Q: What does r²SCAN give for Ga₂CS in I4̄2d ((100) biaxial strain, ε = -1.2%)?
A: The energy difference ΔE with respect to the unstrained lattice is 2.799 meV per atom and the average in-plane stress (tensile positive) is -2.406 GPa.

Q: What does LDA give for NbAlSr₂O₆ in Fm3̄m ((110) biaxial strain, ε = +1%)?
A: The energy difference ΔE with respect to the unstrained lattice is 2.583 meV per atom and the average in-plane stress (tensile positive) is 3.819 GPa.